DFT results

- rhombohedral SrZr(BO$_{3}$)$_{2}$ [#148]: r2SCAN meta-GGA number of electrons in occupied 4d states per Zr atom 1.7, zirconium 4d band centre (filled states only, valence band top at zero) -3.43 eV, number of electrons in occupied 2p states per B atom 1.0, boron 2p band centre (filled states only, valence band top at zero) -4.14 eV, number of electrons in occupied 2p states per O atom 5.0, oxygen 2p band centre (filled states only, valence band top at zero) -2.44 eV
- Cu4Au3Ga2 [C2/m]: r2SCAN meta-GGA number of electrons in occupied 4p states per Ga atom 2.6, occupied Ga 4p band centre relative to E$_{F}$ -4.30 eV
- tetragonal Mg$_{30}$MnFeO$_{32}$ [#123]: r2SCAN+U number of electrons in occupied 3d states per Mn atom 5.2, manganese 3d band centre (filled states only, valence band top at zero) -2.77 eV, number of electrons in occupied 3d states per Fe atom 6.2, iron 3d band centre (filled states only, valence band top at zero) -3.27 eV, number of electrons in occupied 2p states per O atom 5.5, oxygen 2p band centre (filled states only, valence band top at zero) -3.91 eV
- orthorhombic TiTa$_{5}$Fe$_{6}$ [#71]: r2SCAN meta-GGA number of electrons in occupied 3d states per Ti atom 2.9, occupied Ti 3d band centre relative to E$_{F}$ -2.14 eV, number of electrons in occupied 5d states per Ta atom 4.0, occupied Ta 5d band centre relative to E$_{F}$ -2.82 eV, number of electrons in occupied 3d states per Fe atom 6.9, occupied Fe 3d band centre relative to E$_{F}$ -2.14 eV
- cubic Sc$_{4}$C$_{3}$ [#220]: r2SCAN meta-GGA number of electrons in occupied 3d states per Sc atom 1.7, number of electrons in occupied 2p states per C atom 3.5, carbon 2p band centre (filled states only, valence band top at zero) -2.23 eV
- monoclinic HfZrTiPd$_{4}$As$_{4}$ [#6]: r2SCAN meta-GGA number of electrons in occupied 5d states per Hf atom 3.0, occupied Hf 5d band centre relative to E$_{F}$ -3.15 eV, number of electrons in occupied 4d states per Zr atom 3.1, occupied Zr 4d band centre relative to E$_{F}$ -3.02 eV, number of electrons in occupied 3d states per Ti atom 2.8, occupied Ti 3d band centre relative to E$_{F}$ -2.20 eV
- tetragonal MnRu$_{3}$Si$_{2}$ [#123]: r2SCAN meta-GGA number of electrons in occupied 3d states per Mn atom 5.5, occupied Mn 3d band centre relative to E$_{F}$ -2.85 eV, number of electrons in occupied 4d states per Ru atom 7.6, occupied Ru 4d band centre relative to E$_{F}$ -2.95 eV, number of electrons in occupied 3p states per Si atom 2.6, occupied Si 3p band centre relative to E$_{F}$ -5.00 eV
- orthorhombic ZrGaSi [#63]: r2SCAN meta-GGA number of electrons in occupied 4d states per Zr atom 3.3, occupied Zr 4d band centre relative to E$_{F}$ -2.29 eV, number of electrons in occupied 4s states per Ga atom 1.1, occupied Ga 4s band centre relative to E$_{F}$ -6.06 eV, number of electrons in occupied 4p states per Ga atom 2.1, occupied Ga 4p band centre relative to E$_{F}$ -2.98 eV
- ScNbC [Pmmn]: r2SCAN meta-GGA number of electrons in occupied 3d states per Sc atom 1.8, occupied Sc 3d band centre relative to E$_{F}$ -1.62 eV, number of electrons in occupied 4d states per Nb atom 4.0, occupied Nb 4d band centre relative to E$_{F}$ -2.78 eV, number of electrons in occupied 2p states per C atom 3.3, occupied C 2p band centre relative to E$_{F}$ -3.66 eV
- triclinic La$_{2}$SiO$_{4}$I$_{2}$ [#2]: r2SCAN+rVV10 number of electrons in occupied 5d states per La atom 1.2, lanthanum 5d band centre (filled states only, valence band top at zero) -3.37 eV, number of electrons in occupied 4f states per La atom 0.2, lanthanum 4f band centre (filled states only, valence band top at zero) -2.49 eV, number of electrons in occupied 3p states per Si atom 0.8, silicon 3p band centre (filled states only, valence band top at zero) -5.22 eV
- tetragonal SrCoNiGe$_{2}$ [#119]: r2SCAN meta-GGA number of electrons in occupied 3d states per Co atom 7.9, occupied Co 3d band centre relative to E$_{F}$ -2.17 eV, number of electrons in occupied 3d states per Ni atom 8.9, occupied Ni 3d band centre relative to E$_{F}$ -2.10 eV, number of electrons in occupied 4s states per Ge atom 1.6, occupied Ge 4s band centre relative to E$_{F}$ -8.91 eV
- LiBaLaTeO6 [F-43m]: r2SCAN meta-GGA number of electrons in occupied 5p states per Ba atom 5.9, barium 5p band centre (filled states only, valence band top at zero) -9.80 eV, number of electrons in occupied 5d states per La atom 1.1, lanthanum 5d band centre (filled states only, valence band top at zero) -2.30 eV, number of electrons in occupied 4f states per La atom 0.2, lanthanum 4f band centre (filled states only, valence band top at zero) -1.43 eV
- monoclinic TiTaMo [#12]: r2SCAN meta-GGA number of electrons in occupied 3d states per Ti atom 2.8, occupied Ti 3d band centre relative to E$_{F}$ -1.53 eV, number of electrons in occupied 5d states per Ta atom 4.0, occupied Ta 5d band centre relative to E$_{F}$ -1.93 eV, number of electrons in occupied 4d states per Mo atom 5.4, occupied Mo 4d band centre relative to E$_{F}$ -2.00 eV
- triclinic C$_{19}$H$_{14}$O$_{2}$S$_{3}$ [#2]: r2SCAN+rVV10 number of electrons in occupied 2p states per C atom 2.8, carbon 2p band centre (filled states only, valence band top at zero) -5.27 eV, number of electrons in occupied 1s states per H atom 0.7, hydrogen 1s band centre (filled states only, valence band top at zero) -6.10 eV, number of electrons in occupied 2p states per O atom 4.6, oxygen 2p band centre (filled states only, valence band top at zero) -3.95 eV
- Y2Pd5Cu5 [Pmmm]: r2SCAN meta-GGA number of electrons in occupied 4d states per Y atom 1.9, occupied Y 4d band centre relative to E$_{F}$ -2.86 eV, number of electrons in occupied 4d states per Pd atom 9.4, occupied Pd 4d band centre relative to E$_{F}$ -3.08 eV, number of electrons in occupied 3d states per Cu atom 9.7, occupied Cu 3d band centre relative to E$_{F}$ -2.87 eV
- orthorhombic Sb(SO$_{4}$)F$_{3}$ [#19]: r2SCAN+rVV10 number of electrons in occupied 5s states per Sb atom 0.7, antimony 5s band centre (filled states only, valence band top at zero) -8.71 eV, number of electrons in occupied 5p states per Sb atom 1.0, antimony 5p band centre (filled states only, valence band top at zero) -5.58 eV, number of electrons in occupied 3p states per S atom 1.3, sulfur 3p band centre (filled states only, valence band top at zero) -6.01 eV
- K3Tl2Br5 [C2/m]: r2SCAN+rVV10 number of electrons in occupied 3p states per K atom 6.0, potassium 3p band centre (filled states only, valence band top at zero) -12.25 eV, number of electrons in occupied 6s states per Tl atom 2.0, thallium 6s band centre (filled states only, valence band top at zero) -3.28 eV, number of electrons in occupied 6p states per Tl atom 0.8, number of electrons in occupied 4p states per Br atom 5.6
- Ca2Au2Al [C2/c]: r2SCAN meta-GGA number of electrons in occupied 5d states per Au atom 9.7, occupied Au 5d band centre relative to E$_{F}$ -5.11 eV, number of electrons in occupied 3p states per Al atom 3.0, occupied Al 3p band centre relative to E$_{F}$ -2.49 eV
- hexagonal Sc$_{4}$AuSnN$_{2}$ [#187]: r2SCAN meta-GGA number of electrons in occupied 5p states per Sn atom 2.9, occupied Sn 5p band centre relative to E$_{F}$ -2.95 eV, number of electrons in occupied 2p states per N atom 4.2, occupied N 2p band centre relative to E$_{F}$ -4.19 eV
- tetragonal Ca$_{2}$Cu$_{3}$AuSn$_{4}$ [#115]: r2SCAN meta-GGA number of electrons in occupied 5p states per Sn atom 3.3, occupied Sn 5p band centre relative to E$_{F}$ -2.92 eV
- LaZnAl [Imma]: r2SCAN meta-GGA number of electrons in occupied 3p states per Al atom 2.4, occupied Al 3p band centre relative to E$_{F}$ -2.54 eV
- YPd9Bi2 [P4/mmm]: r2SCAN meta-GGA number of electrons in occupied 6p states per Bi atom 2.9, occupied Bi 6p band centre relative to E$_{F}$ -4.73 eV
- tetragonal VPt$_{5}$Ge [#123]: r2SCAN meta-GGA number of electrons in occupied 3d states per V atom 3.7, occupied V 3d band centre relative to E$_{F}$ -2.48 eV, number of electrons in occupied 5d states per Pt atom 9.0, occupied Pt 5d band centre relative to E$_{F}$ -3.79 eV, number of electrons in occupied 4s states per Ge atom 1.4, occupied Ge 4s band centre relative to E$_{F}$ -10.22 eV
- trigonal AgMgF$_{6}$ [#163]: r2SCAN meta-GGA number of electrons in occupied 4d states per Ag atom 8.6, silver 4d band centre (filled states only, valence band top at zero) -4.79 eV, number of electrons in occupied 2p states per F atom 5.6, fluorine 2p band centre (filled states only, valence band top at zero) -2.46 eV